DFT results

When a Zn atom (bonded to 4 O at 1.91 to 2.02 Å) in amorphous InGaZnO4 of low density (5.53 g/cm³) (defect-free, quenched sample 8) is calculated with r²SCAN with semicore states (remark: such values missed their lab check; a learned potential made the glass), the zinc-67 quadrupolar coupling C_Q is 21.9 MHz.